Calculated properties

formula	space group	theory	result
As1 La1 O3	P2₁/m	r²SCAN	mean Bader atomic volume of lanthanum 18.1 Å³; mean Bader atomic volume of arsenic 12.7 Å³; mean Bader atomic volume of oxygen 13.4 Å³
ZrTeS	R3m	r2SCAN+rVV10	mean Bader atomic volume of zirconium 13.7 Å³; mean Bader atomic volume of tellurium 38.6 Å³; mean Bader atomic volume of sulfur 30.2 Å³